First-principles data

With MACE-MPA-0 (machine-learned potential), we obtain for GaIn2PAs2 [Imm2] an elastic-constant Debye temperature T_D of 252.8 K.